Mg2Ag5Zn (Pbam) / r2SCAN / hyperbolic spectral bandwidth Δ(ħω): 0.00 eV / average interband ε₂ between 800 and 2500 nm: 14
Mg3Pd2Ga4 (#12) / r2SCAN / hyperbolic spectral bandwidth Δ(ħω): 0.00 eV / average interband ε₂ between 800 and 2500 nm: 44
Ta2V3Mo3 (Immm) / r2SCAN / hyperbolic spectral bandwidth Δ(ħω): 0.00 eV / average interband ε₂ between 800 and 2500 nm: 39
MgTaNi2 (#123) / r2SCAN / hyperbolic spectral bandwidth Δ(ħω): 0.00 eV / average interband ε₂ between 800 and 2500 nm: 37
Sr6ZnIn5 (#65) / r2SCAN / hyperbolic spectral bandwidth Δ(ħω): 0.00 eV / average interband ε₂ between 800 and 2500 nm: 18
Ca4Tl3Sn (P4/mmm) / r2SCAN / hyperbolic spectral bandwidth Δ(ħω): 0.00 eV / average interband ε₂ between 800 and 2500 nm: 23
HfAgZn (#187) / r2SCAN / hyperbolic spectral bandwidth Δ(ħω): 0.00 eV / average interband ε₂ between 800 and 2500 nm: 32
Mg3Ag2Ga9 (Immm) / r2SCAN / hyperbolic spectral bandwidth Δ(ħω): 0.00 eV / average interband ε₂ between 800 and 2500 nm: 64
Y2InSe (R-3m) / r²SCAN+rVV10 / hyperbolic spectral bandwidth Δ(ħω): 0.00 eV / average interband ε₂ between 800 and 2500 nm: 19
Y2Sc2O (#123) / r2SCAN / hyperbolic spectral bandwidth Δ(ħω): 0.00 eV / average interband ε₂ between 800 and 2500 nm: 27
MgIr2Si2 (P4/nmm) / r2SCAN / hyperbolic spectral bandwidth Δ(ħω): 0.00 eV / average interband ε₂ between 800 and 2500 nm: 28
Ca3LaRh2 (#12) / r2SCAN / hyperbolic spectral bandwidth Δ(ħω): 0.00 eV / average interband ε₂ between 800 and 2500 nm: 33